| compound | symmetry | method | result |
|---|---|---|---|
| MgRhCuIn | F-43m | r2SCAN | plasma frequency 7.10 eV; rms Fermi velocity 8.55 ×10⁵ m/s; resistivity times mean free path 8.60 ×10⁻¹⁶ Ω m² |
| HfZr9Sn2 | P4/mmm | r2SCAN | plasma frequency 2.66 eV; rms Fermi velocity 2.39 ×10⁵ m/s; resistivity times mean free path 18.7 ×10⁻¹⁶ Ω m²; lowest plasma frequency 2.56 eV; highest plasma frequency 2.84 eV; resistivity times mean free path along best axis 18.6 ×10⁻¹⁶ Ω m² |
| Pd3Ni2Ti | No. 65 | r2SCAN | plasma frequency 3.90 eV; rms Fermi velocity 3.18 ×10⁵ m/s; resistivity times mean free path 12.3 ×10⁻¹⁶ Ω m²; lowest plasma frequency 3.13 eV; highest plasma frequency 4.37 eV; resistivity times mean free path along best axis 9.52 ×10⁻¹⁶ Ω m² |
| Al2IrTi3N | No. 227 | r2SCAN | plasma frequency 2.30 eV; rms Fermi velocity 2.43 ×10⁵ m/s; resistivity times mean free path 24.9 ×10⁻¹⁶ Ω m² |